First-principles data

Hf0.5Zr0.5O2 (polar orthorhombic, No. 29) doped with Y and Ta on 6.25% and 6.25% of the cation sites respectively, (001) film at 0% biaxial strain, one quasi-random Hf14Zr14Y2Ta2O64 cell, uniform polarization reversal with oxygen crossing the cation planes, through Pbcm by DFT-PBEsol (remark: not checked against measurements) -> polarisation switching barrier 150.1 meV per formula unit, energy of the polarization-reversed state with respect to the starting state, for a fixed dopant arrangement 0.0 meV per formula unit, spontaneous polarization Ps (half the switched charge along c) 67.3 μC/cm2
w-Zn0.67Mg0.33O with 2.08% Zr and 2.08% compensating vacancies on the cation sublattice, stress-free, one quasi-random Zn30Mg16ZrO48 cell, lowest unconstrained path found for polarization reversal in 48 formula units by DFT-PBEsol (remark: not checked against measurements) -> polarisation switching barrier 30.8 meV per formula unit